Relaxed structures from a DFT study of Pt on Ge's site at the 90° Shockley partial in Ge (Fd-3m)

They can include metastable forms and reference structures, such as a clean host or a free molecule. Learned potentials proposed many of the starting structures, and made any amorphous part.

The defect in the dipole's cell (Ge575Pt), relaxed in r2SCAN:
576
Lattice="19.6782 -19.7375 0.0104 21.9969 19.7375 -0.0297 0 0 16.0607" pbc="T T T"
Ge 20.503 -16.855 0.014
Ge 22.784 -16.018 0.015
Ge 15.734 -13.566 0.01
Ge 22.694 -13.56 0.013
Ge 18.053 -12.737 0.014
Ge 24.973 -12.695 0.014
Ge 11.008 -10.299 0.013
Ge 18.022 -10.27 0.012
Ge 24.947 -10.254 0.014
Ge 20.344 -9.451 0.012
Ge 27.249 -9.437 -0.005
Ge 20.372 -6.988 0.014
Ge 27.27 -6.999 0.013
Ge 15.733 -6.158 0.004
Ge 22.695 -6.165 0.015
Ge 8.612 -6.144 0.007
Ge 15.838 -3.688 0.003
Ge 22.815 -3.706 0.001
Ge 3.825 -2.876 0.017
Ge 18.213 -2.879 -0.001
Ge 25.152 -2.882 -0.005
Ge 18.524 -0.426 0.009
Ge 1.125 0.415 0.028
Ge 35.524 2.814 -0.004
Ge 7.672 2.918 -0.002
Ge 21.153 2.87 -0.002
Ge 14.357 3.022 0.019
Ge 30.619 3.571 0.022
Ge 23.501 3.7 -0.009
Ge 37.825 3.705 -0.009
Ge 16.661 3.764 0.004
Ge 30.65 6.079 0.004
Ge 16.721 6.2 0.01
Ge 23.609 6.162 -0.007
Ge 32.997 6.93 -0.016
Ge 12.166 7.027 -0.006
Ge 19.026 7.006 -0.002
Ge 25.952 6.971 -0.011
Ge 12.165 9.445 0.013
Ge 25.982 9.442 -0.009
Ge 19.046 9.454 0.002
Ge 14.462 10.247 0.035
Ge 21.349 10.282 -0.01
Ge 28.315 10.259 0.004
Ge 21.312 12.739 -0.012
Ge 28.289 12.738 -0.008
Ge 16.723 13.504 -0.009
Ge 23.616 13.566 -0.016
Ge 23.518 16.026 -0.019
Ge 29.586 -6.222 0.085
Ge 29.626 -3.781 0.132
Ge 3.492 -0.412 0.08
Ge 7.948 0.45 0.073
Ge 14.443 12.677 0.075
Ge 31.926 -3.004 0.165
Ge 13.924 0.644 0.276
Ge 32.477 -0.656 0.665
Ge 11.604 0.65 1.307
Ge 34.786 -0.636 1.715
Ge 11.043 3.002 1.847
Ge 12.199 -6.082 1.944
Ge 12.236 -3.576 1.876
Ge 28.802 -0.445 1.933
Ge 24.339 0.404 1.928
Ge 8.715 7.064 1.948
Ge 17.045 -16.855 2.017
Ge 19.339 -16.015 2.022
Ge 19.234 -13.558 2.019
Ge 26.123 -13.529 2.006
Ge 14.505 -12.796 2.016
Ge 21.537 -12.732 2.018
Ge 14.503 -10.298 2.01
Ge 21.503 -10.275 2.017
Ge 28.377 -10.254 1.998
Ge 16.841 -9.463 2.021
Ge 30.695 -9.514 2.029
Ge 9.839 -9.438 2.022
Ge 23.806 -9.44 2.021
Ge 16.875 -6.983 2.025
Ge 23.834 -6.988 2.021
Ge 9.845 -6.927 2.011
Ge 19.219 -6.17 2.023
Ge 26.144 -6.173 2.018
Ge 5.029 -3.688 2.032
Ge 19.331 -3.703 2.019
Ge 26.233 -3.719 2.014
Ge 35.227 -3.022 2.007
Ge 21.681 -2.875 2.005
Ge 7.353 -2.826 2.043
Ge 14.681 -2.813 1.989
Ge 21.967 -0.42 1.985
Ge 17.493 0.423 2.038
Ge 39.363 0.417 1.979
Ge 4.263 2.886 2.016
Ge 17.718 2.88 2.017
Ge 24.658 2.858 1.985
Ge 34.171 3.528 1.992
Ge 27.055 3.636 1.964
Ge 20.04 3.706 2.008
Ge 6.507 3.767 1.984
Ge 13.273 3.895 2.005
Ge 27.13 6.122 1.98
Ge 34.16 6.051 1.988
Ge 20.144 6.163 2.006
Ge 13.302 6.298 2.026
Ge 29.491 6.917 2.027
Ge 15.611 7.03 2.021
Ge 22.464 6.995 1.999
Ge 29.508 9.424 2.008
Ge 15.615 9.456 2.036
Ge 22.497 9.457 2.001
Ge 17.905 10.279 2.012
Ge 24.818 10.283 1.993
Ge 17.868 12.723 2.012
Ge 24.792 12.75 1.995
Ge 20.153 13.555 2
Ge 27.114 13.581 1.999
Ge 20.04 16.005 1.98
Ge 22.32 16.846 1.984
Ge 22.012 19.309 1.997
Ge 30.692 -7.102 2.064
Ge 32.974 -6.289 2.116
Ge 28.534 -2.901 2.079
Ge 15.177 -0.38 2.088
Ge 4.666 0.434 2.088
Ge 31.711 2.758 2.1
Ge 32.97 -3.866 2.168
Ge 7.082 -0.355 2.198
Ge 31.098 0.351 2.396
Ge 11.742 -0.355 3.611
Ge 35.758 0.351 3.816
Ge 11.132 -2.764 3.911
Ge 38.172 -0.439 3.929
Ge 27.657 0.395 3.907
Ge 9.886 3.854 3.868
Ge 9.873 6.277 3.932
Ge 20.512 -16.851 4.03
Ge 22.79 -16.01 4.033
Ge 15.728 -13.584 4.018
Ge 22.69 -13.559 4.027
Ge 18.048 -12.75 4.023
Ge 24.977 -12.727 4.023
Ge 11.008 -10.303 4.025
Ge 18.023 -10.283 4.023
Ge 24.94 -10.284 4.023
Ge 20.344 -9.46 4.024
Ge 27.233 -9.466 4.011
Ge 13.336 -9.428 4.009
Ge 20.378 -6.998 4.024
Ge 27.234 -7.039 4.025
Ge 13.353 -6.923 3.987
Ge 29.544 -6.312 4.05
Ge 22.697 -6.166 4.025
Ge 8.682 -6.055 4.029
Ge 15.716 -6.129 4.03
Ge 29.578 -3.908 4.011
Ge 36.344 -3.776 4.039
Ge 22.796 -3.709 4.012
Ge 15.793 -3.647 4.036
Ge 8.669 -3.533 4.023
Ge 3.792 -2.888 4.029
Ge 18.189 -2.863 4.03
Ge 25.113 -2.882 4.009
Ge 3.472 -0.423 4.036
Ge 25.347 -0.425 3.976
Ge 1.144 0.424 4.007
Ge 20.873 0.416 4.029
Ge 28.16 2.823 4.017
Ge 35.487 2.822 3.972
Ge 14.293 2.913 3.993
Ge 21.165 2.871 4.01
Ge 7.621 3.017 4.018
Ge 16.608 3.71 4.022
Ge 23.514 3.7 3.993
Ge 37.809 3.684 3.985
Ge 16.699 6.162 4.027
Ge 23.621 6.168 3.999
Ge 32.999 6.924 4.006
Ge 19.009 6.983 4.015
Ge 25.964 6.987 3.983
Ge 12.162 7.066 4.031
Ge 19.036 9.435 4.016
Ge 12.158 9.482 4.047
Ge 26 9.465 3.993
Ge 21.339 10.27 4.011
Ge 28.341 10.295 4.007
Ge 21.305 12.727 4.009
Ge 28.337 12.792 4.001
Ge 16.721 13.52 4.03
Ge 23.607 13.552 4.004
Ge 23.493 16.01 3.995
Ge 18.905 16.848 3.994
Ge 18.502 -0.409 4.086
Ge 14.035 0.449 4.069
Ge 30.607 3.575 4.134
Ge 30.645 6.08 4.071
Ge 14.469 10.24 4.051
Ge 14.452 12.66 4.087
Ge 31.803 -3.007 4.175
Ge 8.049 0.628 4.302
Ge 31.237 -0.651 4.697
Ge 10.36 0.641 5.346
Ge 28.912 -0.629 5.708
Ge 28.475 -3.005 5.936
Ge 34.892 -0.452 5.941
Ge 39.346 0.409 5.937
Ge 10.921 2.983 5.877
Ge 17.017 -16.864 6.029
Ge 19.32 -16.028 6.035
Ge 19.224 -13.567 6.035
Ge 26.123 -13.509 6.045
Ge 14.554 -12.741 6.025
Ge 21.529 -12.741 6.036
Ge 14.529 -10.262 6.014
Ge 21.495 -10.283 6.035
Ge 28.385 -10.255 6.015
Ge 23.798 -9.454 6.029
Ge 9.839 -9.442 6.034
Ge 16.863 -9.445 6.028
Ge 16.895 -6.975 6.026
Ge 23.819 -7.006 6.034
Ge 9.844 -6.937 6.033
Ge 19.238 -6.165 6.031
Ge 26.125 -6.2 6.029
Ge 12.193 -6.09 6.011
Ge 26.181 -3.763 6.016
Ge 5.011 -3.71 6.026
Ge 19.347 -3.704 6.027
Ge 12.223 -3.586 5.987
Ge 21.695 -2.871 6.025
Ge 35.177 -2.92 6.018
Ge 7.314 -2.823 6.02
Ge 21.985 -0.419 6.029
Ge 24.316 0.427 6.004
Ge 4.27 2.9 6.03
Ge 17.707 2.872 6.032
Ge 24.633 2.881 6.012
Ge 20.04 3.696 6.019
Ge 26.998 3.716 5.991
Ge 34.314 3.664 6.017
Ge 6.519 3.794 6.046
Ge 13.229 3.75 6.011
Ge 34.232 6.141 6.009
Ge 13.263 6.199 6.029
Ge 20.145 6.158 6.021
Ge 27.105 6.177 6.003
Ge 8.732 7.05 5.965
Ge 15.574 6.988 6.036
Ge 22.469 6.982 6.013
Ge 29.465 6.966 6.043
Ge 22.499 9.445 6.015
Ge 29.499 9.454 6.024
Ge 17.894 10.247 6.026
Ge 24.822 10.263 6.01
Ge 17.867 12.689 6.024
Ge 24.789 12.731 6.008
Ge 20.146 13.555 6.015
Ge 27.107 13.56 6.009
Ge 20.051 16.013 6.012
Ge 22.332 16.851 6.009
Ge 22.034 19.319 5.979
Ge 30.684 -9.456 6.058
Ge 30.678 -7.036 6.086
Ge 32.978 -6.269 6.095
Ge 32.967 -3.847 6.127
Ge 14.637 -2.814 6.071
Ge 6.802 -0.384 6.131
Ge 4.498 0.433 6.067
Ge 17.323 0.428 6.098
Ge 31.991 2.8 6.122
Ge 15.593 9.426 6.055
Ge 14.897 -0.346 6.207
Ge 32.611 0.386 6.413
Ge 10.228 -0.389 7.624
Ge 27.931 0.405 7.779
Ge 29.614 -3.717 7.938
Ge 10.852 -2.802 7.918
Ge 25.525 -0.423 7.942
Ge 36.035 0.381 7.917
Ge 28.204 2.854 7.947
Ge 9.89 3.846 7.918
Ge 20.505 -16.853 8.044
Ge 22.786 -16.015 8.045
Ge 15.737 -13.563 8.04
Ge 22.697 -13.556 8.043
Ge 18.056 -12.734 8.044
Ge 24.975 -12.687 8.042
Ge 11.01 -10.294 8.043
Ge 18.026 -10.266 8.042
Ge 24.952 -10.244 8.041
Ge 13.347 -9.452 8.024
Ge 20.35 -9.446 8.043
Ge 27.252 -9.422 8.02
Ge 13.38 -6.964 8.002
Ge 20.384 -6.983 8.045
Ge 27.276 -6.981 8.039
Ge 15.735 -6.158 8.035
Ge 22.711 -6.157 8.045
Ge 8.612 -6.144 8.039
Ge 36.304 -3.795 8.015
Ge 8.528 -3.667 8.028
Ge 15.84 -3.688 8.037
Ge 22.823 -3.697 8.036
Ge 18.215 -2.879 8.037
Ge 25.161 -2.871 8.033
Ge 18.525 -0.427 8.041
Ge 38.338 -0.435 7.981
Ge 20.86 0.417 8.019
Ge 35.526 2.82 8.026
Ge 7.673 2.922 8.029
Ge 21.155 2.869 8.031
Ge 23.503 3.7 8.027
Ge 37.828 3.708 8.021
Ge 16.662 3.765 8.037
Ge 30.653 6.093 8.035
Ge 16.722 6.201 8.043
Ge 23.611 6.162 8.026
Ge 9.864 6.269 7.976
Ge 33.001 6.939 8.014
Ge 19.028 7.006 8.031
Ge 25.954 6.971 8.027
Ge 12.155 7.062 8.033
Ge 25.983 9.442 8.026
Ge 19.048 9.454 8.035
Ge 21.351 10.281 8.023
Ge 28.316 10.26 8.036
Ge 21.314 12.739 8.022
Ge 28.29 12.739 8.024
Ge 16.714 13.509 8.021
Ge 23.618 13.564 8.018
Ge 23.519 16.025 8.016
Ge 18.88 16.834 8.017
Ge 29.575 -6.159 8.082
Ge 3.826 -2.876 8.05
Ge 3.492 -0.412 8.112
Ge 1.126 0.417 8.059
Ge 7.949 0.452 8.104
Ge 14.359 3.021 8.053
Ge 30.624 3.591 8.053
Ge 12.145 9.493 8.055
Ge 14.456 10.255 8.062
Ge 14.429 12.684 8.093
Ge 31.926 -2.989 8.157
Ge 13.926 0.643 8.309
Ge 32.478 -0.643 8.688
Ge 11.604 0.65 9.338
Ge 34.78 -0.627 9.744
Ge 12.235 -3.577 9.907
Ge 28.657 -2.815 9.924
Ge 28.791 -0.372 9.895
Ge 11.042 3.003 9.876
Ge 17.047 -16.852 10.049
Ge 19.238 -13.553 10.049
Ge 26.126 -13.518 10.035
Ge 14.506 -12.794 10.046
Ge 21.542 -12.725 10.048
Ge 14.504 -10.296 10.04
Ge 21.512 -10.266 10.047
Ge 28.378 -10.235 10.027
Ge 9.845 -6.928 10.042
Ge 12.199 -6.083 9.974
Ge 26.171 -6.138 10.048
Ge 26.328 -3.685 10.032
Ge 35.187 -3.018 10.044
Ge 21.696 -2.878 10.044
Ge 14.681 -2.815 10.02
Ge 21.975 -0.423 10.018
Ge 24.348 0.401 9.961
Ge 39.365 0.421 10.011
Ge 4.265 2.891 10.046
Ge 17.721 2.88 10.048
Ge 24.663 2.854 10.02
Ge 34.175 3.533 10.021
Ge 27.061 3.63 10.011
Ge 20.043 3.704 10.041
Ge 6.51 3.775 10.014
Ge 13.271 3.901 10.033
Ge 27.132 6.117 10.023
Ge 34.161 6.055 10.017
Ge 20.147 6.162 10.038
Ge 22.467 6.993 10.033
Ge 8.718 7.077 9.978
Ge 29.508 9.424 10.04
Ge 22.5 9.456 10.034
Ge 17.902 10.281 10.042
Ge 24.821 10.279 10.03
Ge 17.861 12.725 10.041
Ge 24.794 12.747 10.029
Ge 20.149 13.555 10.031
Ge 27.115 13.58 10.031
Ge 20.043 16.006 10.02
Ge 22.323 16.848 10.021
Ge 22.014 19.312 10.03
Ge 19.341 -16.011 10.053
Ge 16.843 -9.462 10.051
Ge 9.84 -9.438 10.053
Ge 23.817 -9.425 10.05
Ge 30.669 -9.428 10.075
Ge 16.879 -6.982 10.055
Ge 23.858 -6.972 10.053
Ge 30.638 -6.978 10.133
Ge 32.96 -6.289 10.136
Ge 19.225 -6.169 10.052
Ge 5.032 -3.688 10.063
Ge 19.342 -3.702 10.055
Ge 7.354 -2.826 10.074
Ge 15.18 -0.384 10.119
Ge 4.668 0.437 10.118
Ge 17.494 0.423 10.071
Ge 31.717 2.763 10.13
Ge 13.298 6.307 10.05
Ge 29.492 6.918 10.061
Ge 15.609 7.036 10.05
Ge 15.609 9.464 10.064
Ge 32.91 -3.875 10.184
Ge 7.083 -0.354 10.228
Ge 31.084 0.361 10.408
Ge 11.742 -0.356 11.641
Ge 35.754 0.351 11.846
Ge 11.13 -2.764 11.941
Ge 27.677 0.334 11.942
Ge 9.886 3.857 11.897
Ge 15.727 -13.583 12.048
Ge 13.336 -9.43 12.039
Ge 27.255 -9.437 12.044
Ge 13.353 -6.924 12.017
Pt 29.399 -3.803 11.955
Ge 22.84 -3.71 12.043
Ge 25.177 -2.899 12.037
Ge 25.357 -0.44 12.007
Ge 38.168 -0.436 11.958
Ge 1.148 0.429 12.038
Ge 35.486 2.823 12.003
Ge 14.294 2.911 12.016
Ge 21.168 2.869 12.043
Ge 7.62 3.019 12.048
Ge 23.518 3.695 12.028
Ge 37.809 3.685 12.016
Ge 23.623 6.163 12.033
Ge 9.872 6.281 11.96
Ge 32.998 6.92 12.037
Ge 19.008 6.984 12.044
Ge 25.969 6.975 12.025
Ge 19.036 9.435 12.043
Ge 26.003 9.457 12.03
Ge 21.339 10.27 12.041
Ge 28.341 10.293 12.039
Ge 21.304 12.728 12.038
Ge 28.338 12.791 12.033
Ge 23.606 13.554 12.033
Ge 23.498 16.011 12.027
Ge 18.885 16.849 12.024
Ge 20.516 -16.845 12.06
Ge 22.796 -16.002 12.063
Ge 22.697 -13.548 12.056
Ge 18.049 -12.749 12.054
Ge 24.987 -12.712 12.053
Ge 11.008 -10.306 12.056
Ge 18.024 -10.282 12.053
Ge 24.954 -10.261 12.055
Ge 20.347 -9.458 12.054
Ge 20.383 -6.996 12.053
Ge 27.258 -6.993 12.068
Ge 22.705 -6.166 12.054
Ge 8.682 -6.056 12.06
Ge 15.716 -6.13 12.059
Ge 36.315 -3.776 12.068
Ge 15.794 -3.648 12.066
Ge 8.669 -3.534 12.053
Ge 3.796 -2.886 12.06
Ge 18.191 -2.864 12.061
Ge 3.474 -0.421 12.066
Ge 18.506 -0.411 12.117
Ge 14.035 0.448 12.097
Ge 20.879 0.414 12.06
Ge 28.175 2.779 12.06
Ge 16.607 3.712 12.05
Ge 30.645 6.075 12.102
Ge 16.699 6.165 12.054
Ge 12.157 7.08 12.051
Ge 12.148 9.502 12.065
Ge 14.464 10.248 12.081
Ge 14.438 12.67 12.115
Ge 16.71 13.52 12.058
Ge 29.559 -6.166 12.211
Ge 31.668 -3.074 12.185
Ge 30.609 3.566 12.166
Ge 8.049 0.63 12.331
Ge 31.208 -0.689 12.698
Ge 10.36 0.641 13.375
Ge 28.907 -0.789 13.722
Ge 10.921 2.983 13.905
Ge 14.526 -10.267 14.044
Ge 28.385 -10.259 14.047
Ge 12.192 -6.091 14.04
Ge 12.222 -3.587 14.016
Ge 21.707 -2.877 14.046
Ge 35.121 -2.929 14.034
Ge 7.316 -2.822 14.049
Ge 34.882 -0.458 13.968
Ge 24.325 0.415 14.035
Ge 39.344 0.409 13.966
Ge 24.637 2.868 14.045
Ge 13.231 3.747 14.031
Ge 20.038 3.697 14.047
Ge 27.012 3.671 14.036
Ge 34.308 3.65 14.049
Ge 27.113 6.146 14.042
Ge 34.226 6.131 14.04
Ge 13.265 6.193 14.043
Ge 20.143 6.159 14.05
Ge 8.73 7.046 13.996
Ge 22.468 6.983 14.042
Ge 22.498 9.446 14.044
Ge 24.821 10.265 14.039
Ge 17.866 12.689 14.048
Ge 24.788 12.733 14.037
Ge 20.144 13.556 14.042
Ge 27.106 13.561 14.039
Ge 20.048 16.014 14.033
Ge 22.33 16.854 14.033
Ge 22.033 19.322 14.007
Ge 17.016 -16.864 14.058
Ge 19.319 -16.029 14.065
Ge 19.223 -13.569 14.065
Ge 26.122 -13.509 14.076
Ge 14.55 -12.747 14.056
Ge 21.527 -12.745 14.066
Ge 21.49 -10.29 14.065
Ge 23.793 -9.465 14.063
Ge 30.688 -9.486 14.095
Ge 9.838 -9.446 14.065
Ge 16.86 -9.448 14.058
Ge 30.69 -7.068 14.149
Ge 16.893 -6.978 14.055
Ge 23.802 -7.022 14.069
Ge 9.844 -6.939 14.063
Ge 32.98 -6.282 14.145
Ge 19.236 -6.168 14.058
Ge 26.102 -6.224 14.071
Ge 32.886 -3.863 14.149
Ge 26.217 -3.799 14.06
Ge 5.014 -3.71 14.056
Ge 19.354 -3.706 14.053
Ge 28.58 -3.215 14.113
Ge 14.635 -2.814 14.099
Ge 21.991 -0.424 14.06
Ge 4.499 0.433 14.097
Ge 17.323 0.429 14.126
Ge 31.982 2.777 14.149
Ge 4.27 2.901 14.06
Ge 17.706 2.873 14.06
Ge 6.519 3.794 14.076
Ge 15.574 6.989 14.063
Ge 29.465 6.958 14.075
Ge 15.593 9.429 14.082
Ge 29.498 9.448 14.055
Ge 17.894 10.247 14.053
Ge 6.802 -0.383 14.159
Ge 14.896 -0.346 14.235
Ge 32.594 0.349 14.428
Ge 10.227 -0.389 15.653
Ge 27.951 0.294 15.83
Ge 10.851 -2.802 15.947
Ge 36.029 0.375 15.945
Ge 9.889 3.841 15.947
Ge 13.378 -6.966 16.031
Ge 36.294 -3.8 16.024
Ge 25.522 -0.44 15.982
Ge 38.334 -0.437 16.007
Ge 20.858 0.417 16.045
Ge 28.213 2.781 15.991
Ge 9.865 6.263 16.005
Ge 18.872 16.832 16.031
Ge 13.345 -9.456 16.054
Ge 8.527 -3.667 16.058
